According to PBE+D3(BJ), orthorhombic CuSe$_2$ has a DOS near E$_F$ (about ±0.2 eV) of 0.485 states/eV per atom.
At the GGA-PBE level, a gallium substitutional on platinum in Cs$_2$PtI$_6$ (No. 225) (1-in-4 replacement) (remark: doubtful) shows a M$_{tot}$ per cell of 0.359 μ_B and a largest on-site spin moment of 0.033 μ_B.